Computed values

## Si3N4 on Si(111), Si atom (bonded to 4 N at 1.71 to 1.76 Å; 3.2 Å from the defect's centre; 4.7 Å into the amorphous Si3N4 from the interface) at an N vacancy (charge +1; 3.6 Å into the amorphous Si3N4 from the interface) in a stack
PBEsol ΔSCF on HSE06 geometries results
remark: atoms' shifts narrowly missed their lab check; one small model of the interface; atoms move off their sites; the frozen core made Si's shifts 12% too large in test molecules; includes this model's interface dipole
ΔE_B(Si 2p) referenced to the mean E_B inside the Si without the defect: 3.16 eV
initial-state component of the Si 2p binding-energy shift, referenced to the average peak position inside the pristine silicon: 1.85 eV
Si 2p BE shift due to core-hole screening, relative to the mean line inside the Si in the absence of the defect: 1.31 eV

## HfO₂/SiO₂ on strained Si₀.₇₅Ge₀.₂₅(001) with the in-plane lattice constant of Si, Si atom (bonded to 2 H at 1.48 to 1.49 Å, 1 O at 1.64 Å and 1 Ge at 2.38 Å; bonded to the added H; 0.2 Å into the amorphous SiO2 from the Si0.75Ge0.25/SiO2 interface at the channel's lower face) at interstitial H (charge 0; spin moment 1 μB; 1.4 Å into the amorphous SiO2 from the Si0.75Ge0.25/SiO2 interface at the channel's lower face) in a stack
HSE06 ΔSCF results
remark: atoms' shifts narrowly missed their lab check; one small model of the interface; the alloy is an ordered stand-in; the mean of any spin-split line; the frozen core made Si's shifts 12% too large in test molecules; includes this model's interface dipole
ΔBE(Si 2p) vs. the interior average of defect-free Si₀.₇₅Ge₀.₂₅: 1.25 eV

## amorphous Al₂O₃ film on amorphous SiO₂, Si atom (bonded to 3 O at 1.63 to 1.67 Å and 1 Si at 2.37 Å; 1.4 Å from the defect's centre; 2.5 Å into the amorphous SiO2 from the interface) at an O vacancy (charge 0; 3.1 Å into the amorphous SiO2 from the interface) in a stack
HSE06 ΔSCF results
remark: atoms' shifts narrowly missed their lab check; one small model of the interface; the frozen core made Si's shifts 12% too large in test molecules
defect-induced shift in the Si 2p binding energy of the same atom: -0.64 eV

## nitrided SiO₂ layer on (001)-oriented Si, Si atom (bonded to 2 N at 1.71 to 1.72 Å and 2 Si at 2.32 to 2.37 Å; bonded to the added N; 1.3 Å into the Si from the interface) at a regular Si-Si bond with added N (charge -1; 1.0 Å into the Si from the interface) in a stack
PBEsol ΔSCF on HSE06 geometries results
remark: atoms' shifts narrowly missed their lab check; one small model of the interface; the frozen core made Si's shifts 12% too large in test molecules
ΔE_B(Si 2p) referenced to the mean E_B inside the Si without the defect: 0.20 eV
initial-state component of the Si 2p binding-energy shift, referenced to the average peak position inside the pristine silicon: -0.33 eV
Si 2p BE shift due to core-hole screening, relative to the mean line inside the Si in the absence of the defect: 0.53 eV

## SiO₂ on the (110) surface of Si₀.₇₅Ge₀.₂₅ constrained in plane to the silicon lattice, Si atom (bonded to 1 F at 1.61 Å, 2 Si at 2.34 to 2.35 Å and 1 Ge at 2.35 Å; bonded to the added F; 0.9 Å into the Si0.75Ge0.25 from the interface) at a Si dangling bond (backed by two Si and one Ge) with added F (charge 0; 0.3 Å into the Si0.75Ge0.25 from the interface) in a stack
HSE06 ΔSCF results
remark: atoms' shifts narrowly missed their lab check; one small model of the interface; the frozen core made Si's shifts 12% too large in test molecules
ΔBE(Si 2p) vs. the interior average of defect-free Si₀.₇₅Ge₀.₂₅: 0.79 eV